First-principles data

Q: What does ωB97M(2) with measured sublimation enthalpies give for the reaction MoI4(g) + 2 H2O(g) → Mo(s) + O2(g) + 4 HI(g) (remark: the same calculation in ωB97M-V missed its lab check)?
A: The ΔH_rxn(298 K) is 5.29 eV.

Task: estimate the ωB97M(2) with measured sublimation enthalpies and rev-vdW-DF2's formation energy of the solid result for the conversion of 2 RuH₂(PF₃)₄ and 9 SiH₂Cl₂ gas molecules into one formula unit of solid Ru₂Si₃ plus 6 SiHCl₃, 8 PF₃ and 8 H₂ in the gas phase (remark: the same calculation in ωB97M-V missed its lab check).
Answer: ΔH_rxn(298 K) 1.33 eV

Task: estimate the ωB97M(2) with measured sublimation enthalpies result for the reaction Ru(cymene)(chd)(g) + 32 N2O(g) → Ru(s) + 16 CO2(g) + 11 H2(g) + 32 N2(g) (chd: 1,3-cyclohexadiene, cymene: p-cymene) (remark: the same calculation in ωB97M-V missed its lab check).
Answer: ΔH_rxn(298 K) -93.21 eV

Task: estimate the CCSD(T) with measured sublimation enthalpies and rev-vdW-DF2's formation energy of the solid result for the reaction 3 Al(CH3CH(CH2)CH3)3(g) + Ir(CH2CHCH2)(CO)3(g) → IrAl3(s) + 9 CH3C(CH2)CH3(g) + 3/2 C2H2(g) + 3 CO(g) + 11/2 H2(g).
Answer: ΔH_rxn(298 K) 7.22 eV

Task: estimate the ωB97M(2) with measured sublimation enthalpies and rev-vdW-DF2's formation energy of the solid result for the gas-to-solid reaction forming one MoSi₂(s) from MoBr₄(g) and 4 SiH₃N(CH₃)₂(g), with 4 CH₃NCH₂(g), 2 SiBr₂(g) and 8 H₂(g) as by-products (remark: the same calculation in ωB97M-V missed its lab check).
Answer: ΔH_rxn(298 K) 3.93 eV

Q: What does ωB97M-V with measured sublimation enthalpies and rev-vdW-DF2's formation energy of the solid give for the reaction TaBr5(g) + 9 SiH3Cl(g) → TaSi2(s) + 5/2 SiBr2(g) + 9/2 SiCl2(g) + 27/2 H2(g) (remark: this method missed its lab check)?
A: The ΔH_rxn(298 K) is 7.30 eV.

Q: What does ωB97M-V with measured sublimation enthalpies give for the reaction Ir(EtCp)(cod)(g) + 39/2 H2(g) → Ir(s) + 15 CH4(g) (cod: 1,5-cyclooctadiene) (remark: this method missed its lab check)?
A: The ΔH_rxn(298 K) is -13.89 eV.

Q: What does ωB97M-V with measured sublimation enthalpies and rev-vdW-DF2's formation energy of the solid give for the reaction NiCp(NO)(g) + Si2H6(g) → NiSi2(s) + 2 C2H2(g) + CO(g) + 2 H2(g) + NH3(g) (remark: this method missed its lab check)?
A: The ΔH_rxn(298 K) is -1.20 eV.

Task: estimate the ωB97M(2) with measured sublimation enthalpies and rev-vdW-DF2's formation energy of the solid result for the reaction Ti(N(CH3)2)2Cl2(g) + 7 AlH3(N(CH3)3)(g) → Al3Ti(s) + 2 AlH2(N(CH3)2)(g) + 2 AlH2Cl(g) + 7 N(CH3)3(g) + 13/2 H2(g) (remark: the same calculation in ωB97M-V missed its lab check).
Answer: ΔH_rxn(298 K) 3.02 eV

Task: estimate the ωB97M(2) with measured sublimation enthalpies and rev-vdW-DF2's formation energy of the solid result for the reaction Cu(hfac)2(g) + 2 [AlI3]2(g) + 4 H2(g) → CuAl2(s) + 2 Al(hfac)I2(g) + 8 HI(g) (hfac: hexafluoroacetylacetonate) (remark: the same calculation in ωB97M-V missed its lab check).
Answer: ΔH_rxn(298 K) 4.49 eV

Task: estimate the ωB97M(2) with measured sublimation enthalpies and rev-vdW-DF2's formation energy of the solid result for the reaction 2 Ni(acac)2(g) + SiHCl3(g) + 15 H2(g) → Ni2Si(s) + 10 C2H4(g) + 3 HCl(g) + 8 H2O(g) (acac: acetylacetonate) (remark: the same calculation in ωB97M-V missed its lab check).
Answer: ΔH_rxn(298 K) 2.41 eV

Task: estimate the ωB97M-V with measured sublimation enthalpies and rev-vdW-DF2's formation energy of the solid result for the reaction Co(acac)2(g) + 2 SiH3Cl(g) → CoSi2(s) + 3 C2H2(g) + 4 CO(g) + 6 H2(g) + 2 HCl(g) (acac: acetylacetonate) (remark: this method missed its lab check).
Answer: ΔH_rxn(298 K) 10.66 eV

Q: What does ωB97M-V with measured sublimation enthalpies and rev-vdW-DF2's formation energy of the solid give for the reaction Ti(CH3)2Cp2(g) + 2 SiH2Cl2(g) → TiSi2(s) + 12/5 CpH(g) + 4/5 H2(g) + 4 HCl(g) (remark: this method missed its lab check)?
A: The ΔH_rxn(298 K) is 3.54 eV.

Q: What does ωB97M-V with measured sublimation enthalpies and rev-vdW-DF2's formation energy of the solid give for the reaction 4 AlH3(N(CH3)3)(g) + NiCp(NO)(g) → NiAl3(s) + AlCp(g) + 4 N(CH3)3(g) + 7/2 H2(g) + NH3(g) + H2O(g) (remark: this method missed its lab check)?
A: The ΔH_rxn(298 K) is -4.99 eV.

Task: estimate the CCSD(T) with measured sublimation enthalpies result for the reaction Rh(EtCp)(cod)(g) + 30 H2O(g) → Rh(s) + 15 CO2(g) + 81/2 H2(g) (cod: 1,5-cyclooctadiene).
Answer: ΔH_rxn(298 K) 13.48 eV

Task: estimate the ωB97M-V with measured sublimation enthalpies and rev-vdW-DF2's formation energy of the solid result for the reaction NbBr5(g) + 7 SiH4(g) → NbSi2(s) + 5 SiH3Br(g) + 13/2 H2(g) (remark: this method missed its lab check).
Answer: ΔH_rxn(298 K) -3.49 eV